{"formula": "In4Ga2As3Sb3", "sg": "P3m1", "xc": "r²SCAN", "formation enthalpy [eV atom⁻¹]": -0.25}